Computed values

Formula; Case; Functional; Result
TaS2; freestanding sheet, parallel-stacked bilayer, S on top of Ta; r2SCAN+D3(BJ); "density of electronic states g(E) within roughly 0.2 eV on either side of the Fermi level 0.508 states/eV per atom; interlayer binding energy of the bilayer 0.419 J/m2"
HfSeTe; freestanding sheet, two monolayers stacked with a 180° twist, tellurium above tellurium; DFT-LDA; density of electronic states g(E) within roughly 0.2 eV on either side of the Fermi level 0.243 states/eV per atom